LiAlSn2Sb4 (I-4) by r²SCAN+rVV10 with independent particles and HSE06's gap => high-frequency dielectric constant ε_∞ in the independent-particle approximation 12.68, variation of the optical absorption onset with polarisation 0.03 eV, linear absorption coefficient at a wavelength of 589 nm 35.58 per μm
Lu2CCl2 (R-3m) by r²SCAN+D4 with independent particles and r²SCAN+D4's gap => high-frequency dielectric constant ε_∞ in the independent-particle approximation 7.15, variation of the optical absorption onset with polarisation 0.41 eV
MgIn2S4 (P-3m1) by r²SCAN with independent particles and r²SCAN's gap => high-frequency dielectric constant ε_∞ in the independent-particle approximation 5.66, variation of the optical absorption onset with polarisation 0.45 eV
Cs2BeGeSe4 (Fddd) by r²SCAN+rVV10 with independent particles and HSE06's gap => high-frequency dielectric constant ε_∞ in the independent-particle approximation 4.39, Abbe no. 16.2, variation of the optical absorption onset with polarisation 0.08 eV, theoretical maximum solar cell efficiency for a film 500 nm thick 2.6 %, linear absorption coefficient at a wavelength of 589 nm 0.00 per μm